Simulation summary

Compound, Case, Method, Total spin population on the C atoms [electrons], Total spin population on the Si atoms [electrons], Total spin population on the Y atoms [electrons]
4H-SiC, "Y(Si) center, polytype: 4H, site: Si (k), charge: 0, electron spin: 1/2, symmetry: ~Cs", r2SCAN on HSE06 geometries, 0.89, 0.03, 0.09